[HSE06+SOC] Bi2Se3 [P21/m], mobile holes (h⁺): S (900 K, doping 1e+18 cm⁻³) = -117 μV/K, S (900 K, doping 1e+19 cm⁻³) = 360 μV/K, S (900 K, doping 1e+20 cm⁻³) = 323 μV/K, S (900 K, doping 1e+21 cm⁻³) = 137 μV/K
[DFT-r2SCAN] β-SbO2 [C2/c]: square root of the a-axis mean-square displacement of Sb at 298 K = 0.066 Å, b-axis RMS displacement of Sb at 298 K = 0.061 Å, u_rms of Sb along c at 298 K = 0.067 Å, square root of the a-axis mean-square displacement of O at 298 K = 0.078 Å, b-axis RMS displacement of O at 298 K = 0.085 Å, u_rms of O along c at 298 K = 0.077 Å
[DFT-r2SCAN] HfZrGe2O8 [I-4m2]: formation enthalpy = -2.79 eV atom⁻¹
[DFT-r2SCAN] Ag2O3 [Fdd2], temp. 600 K: 50% thermal conductivity accumulation frequency = 69 cm-1, 90% thermal conductivity accumulation frequency = 138 cm-1